First-principles data

fragmentation of gaseous Si2H5(NiPr2) into SiH2(NiPr2) and SiH3⁻ upon electron capture, parent molecule: (diisopropylamino)disilane
functional: B2GP-PLYP-D3(BJ)//ωB97X-D3(BJ)
remark: not checked against measurements
0 K thermochemical threshold energy: 1.84 eV

gas-phase dissociative electron attachment e⁻ + SnMe2I → SnMe2 + I⁻
functional: ωB97M-V//ωB97X-D3(BJ)
remark: not checked against measurements
0 K thermochemical threshold energy: -1.17 eV

gas-phase dissociative ionization e⁻ + GaCl2(OiPr) → GaCl(OiPr)⁺ + Cl + 2 e⁻
functional: r²SCAN-D4//ωB97X-D3(BJ)
remark: not checked against measurements
0 K thermochemical threshold energy: 11.66 eV

the gas-phase dissociative electron attachment e⁻ + CoClBr2 → CoBr2 + Cl⁻
functional: PBE0-D3(BJ)//ωB97X-D3(BJ)
remark: not checked against measurements
0 K thermochemical threshold energy: -1.52 eV

ionizing collision of an electron with a free SiBrI3 molecule producing SiBrI2 + I⁺ + 2e
functional: B2GP-PLYP-D3(BJ)//ωB97X-D3(BJ)
remark: not checked against measurements
0 K thermochemical threshold energy: 13.11 eV

process GaF(g) + e⁻ → Ga(g) + F⁺(g) + 2e⁻
functional: r²SCAN-D4//ωB97X-D3(BJ)
remark: not checked against measurements
0 K thermochemical threshold energy: 23.52 eV

gas-phase electron-impact dissociative ionization Si(NiPr2) + e⁻ → Si⁺ + NiPr2 + 2e⁻
functional: ωB97M-V//ωB97X-D3(BJ)
remark: not checked against measurements
0 K thermochemical threshold energy: 11.78 eV

gas-phase dissociative ionization e⁻ + Fe(iPr-amd) → Fe + iPr-amd⁺ (rearranged) + 2 e⁻, iPr-amd: N,N'-diisopropylacetamidinato
functional: PBE0-D3(BJ)//ωB97X-D3(BJ)
remark: not checked against measurements; a ground state's spin is unsure
0 K thermochemical threshold energy: 8.51 eV

gas-phase Mo(NH2)3⁺ production via e⁻ + Mo(NH2)4 → Mo(NH2)3⁺ + NH2 + 2e⁻
functional: r²SCAN-D4//ωB97X-D3(BJ)
remark: not checked against measurements
0 K thermochemical threshold energy: 9.31 eV

fragmentation of gaseous Ni(PF3)3 into Ni(PF3)2 and PF3⁻ upon electron capture
functional: r²SCAN-D4//ωB97X-D3(BJ)
remark: not checked against measurements
0 K thermochemical threshold energy: 1.93 eV

gas-phase ion-pair formation e⁻ + AlH(NMe2) → Al(NMe2)⁺ + H⁻ + e⁻
functional: CCSD(T)//ωB97X-D3(BJ)
remark: not checked against measurements
0 K thermochemical threshold energy: 8.95 eV

gas-phase ion-pair formation e⁻ + AlMe2(GeH3) → AlMe(GeH3)⁺ + CH3⁻ + e⁻
functional: PBE0-D3(BJ)//ωB97X-D3(BJ)
remark: not checked against measurements
0 K thermochemical threshold energy: 9.67 eV

F atom elimination from ReOF3 upon gas-phase electron capture to leave the ReOF2⁻ anion
functional: r²SCAN-D4//ωB97X-D3(BJ)
remark: not checked against measurements; a ground state's spin is unsure
0 K thermochemical threshold energy: 2.80 eV

the gas-phase ion-pair formation e⁻ + Zr(OMe)3 → Zr(OMe)2⁺ + OCH3⁻ + e⁻
functional: ωB97M-V//ωB97X-D3(BJ)
remark: not checked against measurements
0 K thermochemical threshold energy: 9.40 eV

gas-phase dissociative ionization e⁻ + Ti(OMe)3(SMe) → Ti(OMe)3 + SMe⁺ + 2 e⁻
functional: r²SCAN-D4//ωB97X-D3(BJ)
remark: not checked against measurements
0 K thermochemical threshold energy: 12.13 eV

gas-phase dissociative ionization e⁻ + ZrCl(OEt) → ZrCl⁺ + OEt + 2 e⁻
functional: r²SCAN-D4//ωB97X-D3(BJ)
remark: not checked against measurements; a ground state's spin is unsure; a structure keeps a stray imaginary mode
0 K thermochemical threshold energy: 11.64 eV